First-principles data

TaNbCN (P3m1), P replacing C (P_C), 1 in 9 by GGA-PBEsol -> density of states within about 0.4 eV of the Fermi level 0.501 states/eV per atom
TiW2Mn (F-43m), Cr substituting for Mn, 1 in 8 by GGA-PBEsol -> density of states within about 0.4 eV of the Fermi level 0.675 states/eV per atom
Rh2CuGe (Fm-3m), Ru replacing Rh (Ru_Rh), 1 in 16 by HSE (remark: doubtful) -> density of states within about 0.4 eV of the Fermi level 0.291 states/eV per atom
Pt9CuZn2 (P4/mmm) by HSE -> density of states within about 0.4 eV of the Fermi level 0.605 states/eV per atom
YOs2Si2 (I4/mmm), neutral Os interstitial (Os_i), 25-atom cell by r²SCAN -> density of states within about 0.4 eV of the Fermi level 0.494 states/eV per atom
CaNb2Ru3 (P4/mmm), Au substituting for Ru (14-fold site), 1 in 12 by AM05 -> density of states within about 0.4 eV of the Fermi level 0.691 states/eV per atom
Au2Cu4Sn5Bi (P3m1) by rVV10 -> density of states within about 0.4 eV of the Fermi level 0.369 states/eV per atom
Y6RhIn2 (P-62m), neutral Y-on-In antisite, 27-atom cell by r2SCAN+rVV10 -> density of states within about 0.4 eV of the Fermi level 1.205 states/eV per atom